Compound; Symmetry; System; Functional; Remark; Typical nearest-neighbour Ir–Ir separation [Å]; Typical separation of Ir from its nearest Si neighbour [Å]; Typical nearest-neighbour Si–Si separation [Å]
iridium monosilicide (IrSi); Pnma, No. 62; randomly placed Ir vacancies, 12.0 defects per 100 lattice sites, i.e. 24% of the Ir sublattice; DFT-PBEsol; a cell changed shape, which a film might not allow; 2.86; 2.37; 2.66